First-principles data

LDA predicts that a 2D sheet of PtSe2Br2 has an ionization potential (IP) of 6.10 eV. optPBE-vdW gives the ordered Cd0.75Zn0.25S0.25Te0.75 (11-20) surface (space group R3m, No. 160) (11.0 Å film) an ionization potential (IP) of 5.50 eV. HISS predicts that a 2D sheet of Ga2Te5 (digallium pentatelluride) (space group C2/m, No. 12) (2 layers) has an ionization potential (IP) of 5.33 eV. GGA-PBEsol predicts that a (11-20)-oriented surface of ZnReF6 (zinc rhenium fluoride) (space group R-3, No. 148) (7.8 Å film) has an ionization potential (IP) of 5.86 eV. HSE06+D3 predicts that a sheet of CuI (space group P-3m1) (3 layers) has an ionization potential (IP) of 5.63 eV. Experiment gives CuI (F-43m) an ionisation energy of 6 eV (photoemission threshold). HSE06@PBE predicts that the (110) surface of chalcopyrite AgGaS2 (space group I-42d) (4.0 Å film) has an ionization potential (IP) of 7.09 eV. r²SCAN predicts that the (100) surface of HgZn2S3 (space group Imm2) (3.9 Å film) has an ionization potential (IP) of 6.14 eV. r2SCAN+D3(BJ) predicts that the (100) surface of YAlN2 (space group Pna21) (11.9 Å film) has an ionization potential (IP) of 3.27 eV. HSE06 gives a sheet of Pt4S3Se5 (remark: doubtful) an ionization potential (IP) of 6.09 eV. MS-PBEl predicts that the (100) surface of RbNa2SbO4 (space group I-42m) (5.9 Å film) has an ionization potential (IP) of 5.70 eV. HSE06 gives a 2D sheet of LaBrI2 an ionization potential (IP) of 6.91 eV. HSEsol gives a (110)-oriented surface of NaNiO2 (sodium nickel oxide) (space group P2_1/c, No. 14) (11.7 Å film) (remark: doubtful: this k-mesh is coarse for a metal) an ionization potential (IP) of 5.10 eV. LDA gives a (100)-oriented surface of Pb3O4 (red lead) (space group Pbam, No. 55) (6.8 Å film) an ionization potential (IP) of 6.67 eV. TASK gives the (001) surface of CdAs2 (space group P41212) (15.4 Å film) an ionization potential (IP) of 4.61 eV. GGA-PBEsol predicts that the ordered Cd0.2Hg0.4Zn0.4Se (100) surface (space group Imm2, No. 44) (6.2 Å film) has an ionization potential (IP) of 5.21 eV. EV93 gives the LuSeO3Cl (010) surface (space group Pnma, No. 62) (10.2 Å film) an ionization potential (IP) of 6.89 eV. vdW-DF3-opt1 predicts that the (100) surface of SiSn (space group C2) (8.5 Å film, hydrogen-capped) has an ionization potential (IP) of 5.09 eV. GGA-PBEsol predicts that the anticotunnite lithium sulfide (010) surface (7.5 Å film) has an ionization potential (IP) of 4.77 eV. HSE06 gives the (10-11) surface of SrO (space group P63/mmc) (11.9 Å film) an ionization potential (IP) of 5.25 eV. sX-LDA predicts that the (11-20) surface of Rb2LiAlF6 (space group P-3m1) (11.7 Å film) has an ionization potential (IP) of 9.53 eV. r2SCAN+D3(BJ) predicts that a 2D sheet of TaMoReSe6 (tantalum molybdenum rhenium selenide) (space group Cm, No. 8) (1 layer) has an ionization potential (IP) of 5.30 eV. HSE06 predicts that the (010) surface of Sn5Se4 (space group P21/c) (11.4 Å film) has an ionization potential (IP) of 4.46 eV. GGA-PBEsol predicts that a (11-20)-oriented surface of Ag6TeO6 (silver orthotellurate) (space group R-3, No. 148) (10.3 Å film) has an ionization potential (IP) of 5.14 eV. WC gives the MgGeSb2 (11-20) surface (space group P3m1, No. 156) (4.4 Å film) an ionization potential (IP) of 5.12 eV. TM predicts that a 2D sheet of ordered In0.75Ga0.25Se0.75S0.25 (space group Pm, No. 6) (2 layers) (remark: doubtful) has an ionization potential (IP) of 5.62 eV. GGA-PBEsol gives a 2D sheet of InSbSe3 an ionization potential (IP) of 5.18 eV. r2SCAN+D4 gives a (100)-oriented surface of NaBeP (sodium beryllium phosphide) (space group P4/nmm, No. 129) (9.4 Å film) an ionization potential (IP) of 3.79 eV. GGA-PBEsol gives the (110) surface of Pb2SeTe (space group P2/m) (11.5 Å film) an ionization potential (IP) of 4.67 eV. optPBE-vdW gives a (11-20)-oriented surface of RbZnP (rubidium zinc phosphide) (space group P6_3/mmc, No. 194) (6.1 Å film) an ionization potential (IP) of 3.81 eV. r2SCAN+SOC gives the (11-20) surface of CsTlTe (space group P3m1) (14.9 Å film) an ionization potential (IP) of 3.00 eV. AM05 gives the P4N6O (010) surface (space group Pnnm, No. 58) (10.3 Å film) an ionization potential (IP) of 6.31 eV. HISS predicts that a sheet of MgMoO4 (space group C2/c) (1 layer) has an ionization potential (IP) of 9.95 eV.